{"formula": "reaction Ti(N(CH3)2)4(g) + 4 SiH2I2(g) → TiSi2(s) + 2 SiI4(g) + 2 HN(CH3)2(g) + 2 CH3NCH2(g) + 4 H2(g)", "xc": "optB88-vdW//rev-vdW-DF2", "remark": "this method missed its lab check, putting depositions too far uphill", "reaction energy (electronic) [eV]": 2.69, "thermodynamic driving force as ΔG of reaction at 200 °C, each gas at 1 bar [eV]": -0.28, "thermodynamic driving force as ΔG of reaction at 300 °C, each gas at 1 bar [eV]": -0.85, "thermodynamic driving force as ΔG of reaction at 400 °C, each gas at 1 bar [eV]": -1.41}
{"formula": "the reaction Ru(Me-amd)2(CO)2(g) + chd(g) → Ru(s) + cyclo[CH2CH2CH2CH2CHCH](g) + 2 CH3NC(CH3)NCH2(g) + 2 CO(g)", "case": "Me-amd: N,N'-dimethylacetamidinate, chd: 1,3-cyclohexadiene", "xc": "RPBE//rev-vdW-DF2", "remark": "this method missed its lab check, putting depositions too far uphill", "reaction energy (electronic) [eV]": 2.52, "thermodynamic driving force as ΔG of reaction at 200 °C, each gas at 1 bar [eV]": 0.15, "thermodynamic driving force as ΔG of reaction at 300 °C, each gas at 1 bar [eV]": -0.29, "thermodynamic driving force as ΔG of reaction at 400 °C, each gas at 1 bar [eV]": -0.73}
{"formula": "reaction Sc(N(CH3)2)3(g) + 1/3 Si3H8(g) → ScSi(s) + 3 CH3NCH2(g) + 17/6 H2(g)", "xc": "r2SCAN+rVV10//rev-vdW-DF2", "remark": "this method missed its lab check, putting depositions too far uphill", "reaction energy (electronic) [eV]": 2.92, "thermodynamic driving force as ΔG of reaction at 200 °C, each gas at 1 bar [eV]": -0.34, "thermodynamic driving force as ΔG of reaction at 300 °C, each gas at 1 bar [eV]": -0.91, "thermodynamic driving force as ΔG of reaction at 400 °C, each gas at 1 bar [eV]": -1.49}
{"formula": "the reaction HfBr4(g) + SiCl4(g) + 4 H2(g) → HfSi(s) + 4 HBr(g) + 4 HCl(g)", "xc": "RPBE//rev-vdW-DF2", "remark": "this method missed its lab check, putting depositions too far uphill", "reaction energy (electronic) [eV]": 6.69, "thermodynamic driving force as ΔG of reaction at 200 °C, each gas at 1 bar [eV]": 5.19, "thermodynamic driving force as ΔG of reaction at 300 °C, each gas at 1 bar [eV]": 4.89, "thermodynamic driving force as ΔG of reaction at 400 °C, each gas at 1 bar [eV]": 4.59}
{"formula": "reaction NiCp(NO)(g) + 3/2 chd(g) → Ni(s) + 3/2 C6H6(g) + CpH(g) + 1/2 N2(g) + H2O(g)", "case": "chd: 1,3-cyclohexadiene", "xc": "rev-vdW-DF2", "remark": "this method missed its lab check, putting depositions too far uphill", "reaction energy (electronic) [eV]": -2.63, "thermodynamic driving force as ΔG of reaction at 200 °C, each gas at 1 bar [eV]": -3.70, "thermodynamic driving force as ΔG of reaction at 300 °C, each gas at 1 bar [eV]": -3.91, "thermodynamic driving force as ΔG of reaction at 400 °C, each gas at 1 bar [eV]": -4.11}
{"formula": "reaction 6 MoF5(g) → Mo(s) + 5 MoF6(g)", "xc": "RPBE//rev-vdW-DF2", "remark": "this method missed its lab check, putting depositions too far uphill", "reaction energy (electronic) [eV]": -1.67, "thermodynamic driving force as ΔG of reaction at 200 °C, each gas at 1 bar [eV]": 0.55, "thermodynamic driving force as ΔG of reaction at 300 °C, each gas at 1 bar [eV]": 0.99, "thermodynamic driving force as ΔG of reaction at 400 °C, each gas at 1 bar [eV]": 1.43}
{"formula": "conversion of one Pt(PF₃)₄(g) with 4 H₂O₂(g) to Pt(s), releasing 4 POF₃(g) and 4 H₂O(g)", "xc": "r2SCAN+rVV10//rev-vdW-DF2", "remark": "this method missed its lab check, putting depositions too far uphill", "reaction energy (electronic) [eV]": -14.59, "thermodynamic driving force as ΔG of reaction at 200 °C, each gas at 1 bar [eV]": -16.51, "thermodynamic driving force as ΔG of reaction at 300 °C, each gas at 1 bar [eV]": -16.88, "thermodynamic driving force as ΔG of reaction at 400 °C, each gas at 1 bar [eV]": -17.24}
{"formula": "reaction TiCpCl3(g) + 2 SiHCl3(g) + 2 H2(g) → TiSi(s) + SiCl4(g) + CpH(g) + 5 HCl(g)", "xc": "optB88-vdW//rev-vdW-DF2", "remark": "this method missed its lab check, putting depositions too far uphill", "reaction energy (electronic) [eV]": 5.22, "thermodynamic driving force as ΔG of reaction at 200 °C, each gas at 1 bar [eV]": 3.96, "thermodynamic driving force as ΔG of reaction at 300 °C, each gas at 1 bar [eV]": 3.70, "thermodynamic driving force as ΔG of reaction at 400 °C, each gas at 1 bar [eV]": 3.44}
{"formula": "the reaction TiCpCl3(g) + 3 Al(C2H5)3(g) → TiAl(s) + AlCp(g) + AlCl3(g) + 9 C2H4(g) + 9/2 H2(g)", "xc": "r2SCAN+rVV10//rev-vdW-DF2", "remark": "this method missed its lab check, putting depositions too far uphill", "reaction energy (electronic) [eV]": 11.04, "thermodynamic driving force as ΔG of reaction at 200 °C, each gas at 1 bar [eV]": 2.60, "thermodynamic driving force as ΔG of reaction at 300 °C, each gas at 1 bar [eV]": 1.13, "thermodynamic driving force as ΔG of reaction at 400 °C, each gas at 1 bar [eV]": -0.34}
{"formula": "reaction W((CH3)3CN)2(N(CH3)2)2(g) + 6 H2O2(g) → W(s) + 12 CO(g) + 21 H2(g) + 2 N2(g)", "xc": "optB88-vdW//rev-vdW-DF2", "remark": "this method missed its lab check, putting depositions too far uphill", "reaction energy (electronic) [eV]": 4.62, "thermodynamic driving force as ΔG of reaction at 200 °C, each gas at 1 bar [eV]": -18.19, "thermodynamic driving force as ΔG of reaction at 300 °C, each gas at 1 bar [eV]": -21.91, "thermodynamic driving force as ΔG of reaction at 400 °C, each gas at 1 bar [eV]": -25.66}
{"formula": "reaction 1/3 [CuCl]3(g) + 1/4 Si2H6(g) → Cu(s) + 1/2 SiCl2(g) + 3/4 H2(g)", "xc": "RPBE//rev-vdW-DF2", "remark": "this method missed its lab check, putting depositions too far uphill", "reaction energy (electronic) [eV]": -0.08, "thermodynamic driving force as ΔG of reaction at 200 °C, each gas at 1 bar [eV]": -0.47, "thermodynamic driving force as ΔG of reaction at 300 °C, each gas at 1 bar [eV]": -0.54, "thermodynamic driving force as ΔG of reaction at 400 °C, each gas at 1 bar [eV]": -0.61}
{"formula": "reaction Ni(tmeda)Cl2(g) + 3 Al(CH3)3(g) → NiAl(s) + 2 Al(CH3)2Cl(g) + tmeda(g) + 5 CH3(g)", "case": "tmeda: tetramethylethylenediamine", "xc": "r2SCAN+rVV10//rev-vdW-DF2", "remark": "this method missed its lab check, putting depositions too far uphill", "reaction energy (electronic) [eV]": 5.71, "thermodynamic driving force as ΔG of reaction at 200 °C, each gas at 1 bar [eV]": 2.39, "thermodynamic driving force as ΔG of reaction at 300 °C, each gas at 1 bar [eV]": 1.81, "thermodynamic driving force as ΔG of reaction at 400 °C, each gas at 1 bar [eV]": 1.23}
{"formula": "reaction 1/2 [RhCl(CO)2]2(g) + 1/2 H2O2(g) → Rh(s) + 2 CO(g) + 1/2 O2(g) + HCl(g)", "xc": "RPBE//rev-vdW-DF2", "remark": "this method missed its lab check, putting depositions too far uphill", "reaction energy (electronic) [eV]": 2.32, "thermodynamic driving force as ΔG of reaction at 200 °C, each gas at 1 bar [eV]": 0.45, "thermodynamic driving force as ΔG of reaction at 300 °C, each gas at 1 bar [eV]": 0.11, "thermodynamic driving force as ΔG of reaction at 400 °C, each gas at 1 bar [eV]": -0.22}
{"formula": "reaction Zr(CH3)2Cp2(g) + 2 SiH3N(CH3)2(g) → ZrSi2(s) + 2 CH3NCH2(g) + 6 C2H4(g)", "xc": "rev-vdW-DF2", "remark": "this method missed its lab check, putting depositions too far uphill", "reaction energy (electronic) [eV]": 3.77, "thermodynamic driving force as ΔG of reaction at 200 °C, each gas at 1 bar [eV]": 0.15, "thermodynamic driving force as ΔG of reaction at 300 °C, each gas at 1 bar [eV]": -0.61, "thermodynamic driving force as ΔG of reaction at 400 °C, each gas at 1 bar [eV]": -1.36}
{"formula": "reaction Ir(hfac)(CO)2(g) + 1/4 B2H6(g) → Ir(s) + 1/2 BH2OC(CF3)(CHC(CF3)(O))(g) + 1/2 Hhfac(g) + 2 CO(g)", "case": "Hhfac: hexafluoroacetylacetone (enol), hfac: hexafluoroacetylacetonate", "xc": "optB88-vdW//rev-vdW-DF2", "remark": "this method missed its lab check, putting depositions too far uphill", "reaction energy (electronic) [eV]": 0.89, "thermodynamic driving force as ΔG of reaction at 200 °C, each gas at 1 bar [eV]": -0.46, "thermodynamic driving force as ΔG of reaction at 300 °C, each gas at 1 bar [eV]": -0.72, "thermodynamic driving force as ΔG of reaction at 400 °C, each gas at 1 bar [eV]": -0.98}
{"formula": "reaction ZrCpCl3(g) + 5 AlH3(N(CH3)3)(g) → ZrAl3(s) + AlCp(g) + AlCl3(g) + 5 N(CH3)3(g) + 15/2 H2(g)", "xc": "rev-vdW-DF2", "remark": "this method missed its lab check, putting depositions too far uphill", "reaction energy (electronic) [eV]": 1.44, "thermodynamic driving force as ΔG of reaction at 200 °C, each gas at 1 bar [eV]": -3.77, "thermodynamic driving force as ΔG of reaction at 300 °C, each gas at 1 bar [eV]": -4.77, "thermodynamic driving force as ΔG of reaction at 400 °C, each gas at 1 bar [eV]": -5.78}
{"formula": "reaction ZrSi2(s) + SiCl4(g) → 3 Si(s) + ZrCl4(g)", "xc": "r2SCAN+rVV10//rev-vdW-DF2", "remark": "this method missed its lab check, putting depositions too far uphill", "reaction energy (electronic) [eV]": -0.61, "thermodynamic driving force as ΔG of reaction at 200 °C, each gas at 1 bar [eV]": -0.74, "thermodynamic driving force as ΔG of reaction at 300 °C, each gas at 1 bar [eV]": -0.77, "thermodynamic driving force as ΔG of reaction at 400 °C, each gas at 1 bar [eV]": -0.80}
{"formula": "MoSi₂ deposition via MoF₆(g) + 2 SiCl₄(g) + 7 H₂(g) → MoSi₂(s) + 8 HCl(g) + 6 HF(g)", "xc": "optB88-vdW//rev-vdW-DF2", "remark": "this method missed its lab check, putting depositions too far uphill", "reaction energy (electronic) [eV]": 7.02, "thermodynamic driving force as ΔG of reaction at 200 °C, each gas at 1 bar [eV]": 4.27, "thermodynamic driving force as ΔG of reaction at 300 °C, each gas at 1 bar [eV]": 3.63, "thermodynamic driving force as ΔG of reaction at 400 °C, each gas at 1 bar [eV]": 2.98}
{"formula": "net deposition reaction 5 MoO₂Cl₂(gas) + 11 Si₂Cl₆(gas) + 10 H₂(gas) = Mo₅Si₃(solid) + 19 SiCl₄(gas) + 10 H₂O(gas)", "xc": "r2SCAN+rVV10//rev-vdW-DF2", "remark": "this method missed its lab check, putting depositions too far uphill", "reaction energy (electronic) [eV]": -11.28, "thermodynamic driving force as ΔG of reaction at 200 °C, each gas at 1 bar [eV]": -11.14, "thermodynamic driving force as ΔG of reaction at 300 °C, each gas at 1 bar [eV]": -11.40, "thermodynamic driving force as ΔG of reaction at 400 °C, each gas at 1 bar [eV]": -11.61}
{"formula": "reaction 5 Ti(N(CH3)2)2Cl2(g) + 3 SiCl4(g) + 6 H2(g) → Ti5Si3(s) + 10 CH3NCH2(g) + 22 HCl(g)", "xc": "RPBE//rev-vdW-DF2", "remark": "this method missed its lab check, putting depositions too far uphill", "reaction energy (electronic) [eV]": 30.20, "thermodynamic driving force as ΔG of reaction at 200 °C, each gas at 1 bar [eV]": 16.18, "thermodynamic driving force as ΔG of reaction at 300 °C, each gas at 1 bar [eV]": 13.63, "thermodynamic driving force as ΔG of reaction at 400 °C, each gas at 1 bar [eV]": 11.07}
{"formula": "reaction 1/2 [CoCl2]2(g) + 5/6 Si3H8(g) → CoSi2(s) + 1/2 SiCl4(g) + 10/3 H2(g)", "xc": "optB88-vdW//rev-vdW-DF2", "remark": "this method missed its lab check, putting depositions too far uphill", "reaction energy (electronic) [eV]": -3.80, "thermodynamic driving force as ΔG of reaction at 200 °C, each gas at 1 bar [eV]": -4.77, "thermodynamic driving force as ΔG of reaction at 300 °C, each gas at 1 bar [eV]": -4.95, "thermodynamic driving force as ΔG of reaction at 400 °C, each gas at 1 bar [eV]": -5.13}
{"formula": "the reaction 29 NiSi(s) + Ni(EtCp)2(g) → 15 Ni2Si(s) + 14 SiC(s) + 9 H2(g)", "xc": "RPBE//rev-vdW-DF2", "remark": "this method missed its lab check, putting depositions too far uphill", "reaction energy (electronic) [eV]": -0.19, "thermodynamic driving force as ΔG of reaction at 200 °C, each gas at 1 bar [eV]": -5.87, "thermodynamic driving force as ΔG of reaction at 300 °C, each gas at 1 bar [eV]": -6.67, "thermodynamic driving force as ΔG of reaction at 400 °C, each gas at 1 bar [eV]": -7.44}
{"formula": "reaction Ni(CH2CHCH2)Cp(g) + 7/2 AlH3(N(CH3)3)(g) → NiAl3(s) + 1/2 AlCp(g) + 1/2 CpH(g) + 7/2 N(CH3)3(g) + C2H4(g) + 7/2 H2(g) + CH4(g)", "xc": "optB88-vdW//rev-vdW-DF2", "remark": "this method missed its lab check, putting depositions too far uphill", "reaction energy (electronic) [eV]": -2.14, "thermodynamic driving force as ΔG of reaction at 200 °C, each gas at 1 bar [eV]": -5.38, "thermodynamic driving force as ΔG of reaction at 300 °C, each gas at 1 bar [eV]": -6.06, "thermodynamic driving force as ΔG of reaction at 400 °C, each gas at 1 bar [eV]": -6.73}
{"formula": "reaction 13/4 W(s) + Al(CH3)3(g) → 1/4 WAl4(s) + 3 WC(s) + 9/2 H2(g)", "xc": "rev-vdW-DF2", "remark": "this method missed its lab check, putting depositions too far uphill", "reaction energy (electronic) [eV]": -0.54, "thermodynamic driving force as ΔG of reaction at 200 °C, each gas at 1 bar [eV]": -2.71, "thermodynamic driving force as ΔG of reaction at 300 °C, each gas at 1 bar [eV]": -3.00, "thermodynamic driving force as ΔG of reaction at 400 °C, each gas at 1 bar [eV]": -3.29}
{"formula": "the reaction Cu(hfac)(cod)(g) + 1/2 [AlI3]2(g) + 10 H2(g) → CuAl(s) + cod(g) + CH3CCH(g) + C2H4(g) + 2 H2O(g) + 6 HF(g) + 3 HI(g)", "case": "cod: 1,5-cyclooctadiene, hfac: hexafluoroacetylacetonate", "xc": "optB88-vdW//rev-vdW-DF2", "remark": "this method missed its lab check, putting depositions too far uphill", "reaction energy (electronic) [eV]": 0.67, "thermodynamic driving force as ΔG of reaction at 200 °C, each gas at 1 bar [eV]": -1.31, "thermodynamic driving force as ΔG of reaction at 300 °C, each gas at 1 bar [eV]": -1.93, "thermodynamic driving force as ΔG of reaction at 400 °C, each gas at 1 bar [eV]": -2.51}
{"formula": "reaction 2 Co(iPr-amd)2(g) + SiHCl3(g) + H2(g) → Co2Si(s) + 3 HiPr-amd(g) + CH3CH(CH3)NCCH2(g) + CH3CN(g) + 1/2 C2H4(g) + 3 HCl(g)", "case": "HiPr-amd: N,N'-diisopropylacetamidine, iPr-amd: N,N'-diisopropylacetamidinate", "xc": "r2SCAN+rVV10//rev-vdW-DF2", "remark": "this method missed its lab check, putting depositions too far uphill", "reaction energy (electronic) [eV]": 3.00, "thermodynamic driving force as ΔG of reaction at 200 °C, each gas at 1 bar [eV]": -1.05, "thermodynamic driving force as ΔG of reaction at 300 °C, each gas at 1 bar [eV]": -1.83, "thermodynamic driving force as ΔG of reaction at 400 °C, each gas at 1 bar [eV]": -2.62}
{"formula": "reaction Al(CH3CH(CH2)CH3)3(g) + Ru(C6H6)(chd)(g) → RuAl(s) + 2 C6H6(g) + 3 CH3C(CH2)CH3(g) + 5/2 H2(g)", "case": "chd: 1,3-cyclohexadiene", "xc": "optB88-vdW//rev-vdW-DF2", "remark": "this method missed its lab check, putting depositions too far uphill", "reaction energy (electronic) [eV]": -0.25, "thermodynamic driving force as ΔG of reaction at 200 °C, each gas at 1 bar [eV]": -4.64, "thermodynamic driving force as ΔG of reaction at 300 °C, each gas at 1 bar [eV]": -5.41, "thermodynamic driving force as ΔG of reaction at 400 °C, each gas at 1 bar [eV]": -6.19}
{"formula": "reaction 21/5 CuAl(s) + [CuI]3(g) → 4/5 Cu9Al4(s) + AlI3(s)", "xc": "optB88-vdW//rev-vdW-DF2", "remark": "this method missed its lab check, putting depositions too far uphill", "reaction energy (electronic) [eV]": -3.97, "thermodynamic driving force as ΔG of reaction at 200 °C, each gas at 1 bar [eV]": -2.98, "thermodynamic driving force as ΔG of reaction at 300 °C, each gas at 1 bar [eV]": -2.79, "thermodynamic driving force as ΔG of reaction at 400 °C, each gas at 1 bar [eV]": -2.61}
{"formula": "reaction 9 Cu(acac)2(g) + 22 Al(CH3)3(g) → Cu9Al4(s) + 18 Al(acac)(CH3)2(g) + 30 CH3(g)", "case": "acac: acetylacetonate", "xc": "optB88-vdW//rev-vdW-DF2", "remark": "this method missed its lab check, putting depositions too far uphill", "reaction energy (electronic) [eV]": 3.49, "thermodynamic driving force as ΔG of reaction at 200 °C, each gas at 1 bar [eV]": -7.74, "thermodynamic driving force as ΔG of reaction at 300 °C, each gas at 1 bar [eV]": -9.64, "thermodynamic driving force as ΔG of reaction at 400 °C, each gas at 1 bar [eV]": -11.54}
{"formula": "the reaction Mo2N(s) + MoBr4(g) → 2 MoBr2(s) + MoN(s)", "xc": "r2SCAN+rVV10//rev-vdW-DF2", "remark": "this method missed its lab check, putting depositions too far uphill", "reaction energy (electronic) [eV]": -2.67, "thermodynamic driving force as ΔG of reaction at 200 °C, each gas at 1 bar [eV]": -1.39, "thermodynamic driving force as ΔG of reaction at 300 °C, each gas at 1 bar [eV]": -1.14, "thermodynamic driving force as ΔG of reaction at 400 °C, each gas at 1 bar [eV]": -0.89}
{"formula": "reaction Co(tmeda)Cl2(g) + 2 HCOOH(g) → Co(s) + CH3N(CH3)CHCHN(CH3)CH3(g) + 2 CO2(g) + 2 H2(g) + 2 HCl(g)", "case": "tmeda: tetramethylethylenediamine", "xc": "optB88-vdW//rev-vdW-DF2", "remark": "this method missed its lab check, putting depositions too far uphill", "reaction energy (electronic) [eV]": 1.85, "thermodynamic driving force as ΔG of reaction at 200 °C, each gas at 1 bar [eV]": -1.24, "thermodynamic driving force as ΔG of reaction at 300 °C, each gas at 1 bar [eV]": -1.75, "thermodynamic driving force as ΔG of reaction at 400 °C, each gas at 1 bar [eV]": -2.26}
{"formula": "reaction 86/5 CuAl(s) + [Cu(Me-amd)]2(g) → 32/15 Cu9Al4(s) + 7/6 Al4C3(s) + 4 AlN(s) + 9/2 CH4(g)", "case": "Me-amd: N,N'-dimethylacetamidinate", "xc": "RPBE//rev-vdW-DF2", "remark": "this method missed its lab check, putting depositions too far uphill", "reaction energy (electronic) [eV]": -13.17, "thermodynamic driving force as ΔG of reaction at 200 °C, each gas at 1 bar [eV]": -15.23, "thermodynamic driving force as ΔG of reaction at 300 °C, each gas at 1 bar [eV]": -15.55, "thermodynamic driving force as ΔG of reaction at 400 °C, each gas at 1 bar [eV]": -15.88}